Calculated properties

clean Mo(110), surface Mo atom (bonded to H and 10 Mo, and to Si of the adsorbate; level with the adsorbate-free surface's top heavy atom; one of 2 alike) beside reacted SiH2(NEt2)2 (split into C8H21N2Si (on Mo) and H (on Mo)), coverage 0.65 per nm² by PBEsol ΔSCF on r2SCAN+rVV10 geometries (remark: its lab check passed, but had no case like this; other products may be lower) => E<sub>B</sub>(Mo 3d5/2) (E<sub>F</sub> = 0, calibrated to one experimental line) 227.57 eV, Mo 3d5/2 relative binding energy (substrate line set to zero) -0.33 eV